Calculated properties

When Na2PtS2 (Immm) is calculated with r2SCAN meta-GGA, the V/N is 19.9 Å³/atom.